amorphous WO3 with 4.1 OH per nm² (a model of tungsten's native oxide), reaction O-H* + MoO2Cl2 → O-MoO2Cl* + HCl at a full inhibitor layer of trimethoxy(propyl)silane (bound by Si(nPr)(OMe)3 + H* → SiC5H13O2* + CH4O; 2.0 per nm²), less one molecule per cell,, 1.46 nm² cell
functional: rev-vdW-DF2//r2SCAN+rVV10
remark: not checked against measurements; from a constrained structure, not a true saddle; one patch of a glass that a learned potential made
apparent activation energy relative to the separated reactants: -0.30 eV
reaction barrier from the adsorbed state: 0.43 eV
transition-state destabilization by the inhibitor (positive if raised), inhibited minus uninhibited surface at their respective best sites: -0.19 eV